Calculated properties

ZnSe (space group F-43m) doped with 6.9×10²⁰ cm⁻³ Li occupying 3.12% of the Zn sublattice, neutral dopants in a periodic supercell, undoped r2SCAN lattice parameters by r2SCAN meta-GGA (remark: the same calculation in HSE06 missed its lab check) → change in conductivity effective mass on including SOC (pristine host, rigid-band model, same hole density) 22 %
hexagonal wurtzite CdS (P6₃mc) containing 5.5×10²⁰ In per cm³ on Cd sites, 2.78% of them, periodic impurities in the neutral charge state, lattice vectors from r2SCAN+rVV10 before doping by r2SCAN meta-GGA (remark: the same calculation in HSE06 missed its lab check) → relative SOC correction to m_opt for the undoped host with rigid bands at the same electron concentration n 0.0 %